We ran hybrid DFT (HSE06) on the (0 0 1) facet of Hf$_{2}$Sb (I4/mmm, #139) (14.2 Å thick layer) and found that its theoretical VBM–CBM gap is 0.00 eV. We ran r²SCAN+D3(BJ) on Zr$_{2}$S$_{3}$OI$_{4}$ (P1, #1) and found that its heat of formation is -1.42 eV/atom.